First-principles data

intermetallic Sc12Fe6Ga [#204] was studied in DFT-r2SCAN, where its magnetic moment on the scandium atom equals -0.18 μB, its magnetic moment on the iron atom equals 2.08 μB and its magnetic moment on the gallium atom equals 0.03 μB. Within DFT-HSE06, C12H24Si3 [#43] is found to have a theoretical electronic band gap of 5.87 eV. Within DFT-r2SCAN, intermetallic Nb3V8Al [#156] is found to have a reflectivity at 450 nm of 60 %, a reflectivity at 550 nm of 60 %, a reflectivity at 633 nm of 61 % and a reflectivity at 650 nm of 61 %. Within DFT-r2SCAN, intermetallic CrPd2 [#71] is found to have a Cr–Pd nearest-neighbor distance of 2.72 Å. Within DFT-r2SCAN, intermetallic ScHf2Ru4Al [#166] is found to have a mean Bader effective charge Q_B of Sc of 1.52 e, a mean Bader effective charge Q_B of Hf of 1.54 e, a mean Bader effective charge Q_B of Ru of -1.56 e and a mean Bader effective charge Q_B of Al of 1.63 e. the rubidium lutetium mercury telluride RbLuHgTe3 [#63] was studied in r2SCAN+rVV10, where its average QTAIM atomic volume of Rb equals 29.0 Å^3, its average QTAIM atomic volume of Lu equals 16.1 Å^3, its average QTAIM atomic volume of Hg equals 26.0 Å^3 and its average QTAIM atomic volume of Te equals 44.5 Å^3. Within DFT-r2SCAN, the lanthanum gold indium silicide La2Au4InSi3 [#115] is found to have a DOS at the Fermi level (SOC included) of 0.33 per eV per atom. Within DFT-r2SCAN, CeCm4N5 [#166] is found to have an interband contribution to ε_2 at 3 eV of 6.3 and an interband contribution to ε_2 at 5 eV of 5.8. Within r2SCAN+U, B4 Ba1 O12 V3 [#1] is found to have an O 2p orbital occupancy per atom of 5.0 and a mean energy of the filled oxygen 2p states measured from the valence band edge of -4.63 eV. the thallium nickel iridium chloride TlNiIrCl6 [#149] was studied in r2SCAN+U+rVV10, where its energy above the hull (EAH) equals 38 meV atom⁻¹, its mass density equals 4.77 g/cm^3 and its SOC-corrected formation energy equals -0.867 eV atom⁻¹. LaRh2Sn4 [Pnma] was studied in DFT-r2SCAN, where its 44 component of the elastic stiffness tensor in Voigt notation equals 59.9 GPa, its 55 component of the elastic stiffness tensor in Voigt notation equals 47.0 GPa and its 66 component of the elastic stiffness tensor in Voigt notation equals 48.4 GPa. Within r2SCAN+rVV10, the cesium iridium bromide Cs2IrBr6 [#225] is found to have an Ir–Br nearest-neighbor distance of 2.49 Å and a Cs–Br nearest-neighbor distance of 3.73 Å.